{"compound": "clean In2O3(111) (bixbyite, space group Ia-3)", "system": "C atom (bonded to H and 2 O, and to O of the surface) of intact adsorbed HCOOH, coverage 0.56 per nm²", "method": "PBEsol ΔSCF on r2SCAN+rVV10 geometries", "remark": "not checked against measurements; at best metastable, as a reacted form is lower; a bond of the surface opens", "C 1s core-level shift relative to C bonded to H and 2 O in gas-phase HCOOH [eV]": -2.33}
{"compound": "F/Si(100)-(2×1) with F-Si-Si-F dimers", "system": "etch step (*Si)SiF3 + Br2(g) → *SiBr + SiBrF3(g) (Br2 breaking the last Si-Si back bond; once the site has reacted with 2 F2), 1.18 nm² cell", "method": "HSE06-D3(BJ)//r2SCAN+rVV10", "remark": "its k-points omit Γ, so the gap may be too wide", "calculated electronic band gap of the thin slab prior to the step, with surface states included [eV]": 2.08, "highest occupied orbital energy of the initial slab on the absolute vacuum scale [eV]": -7.27, "vacuum-referenced lowest unoccupied eigenvalue of the slab prior to the step [eV]": -5.18}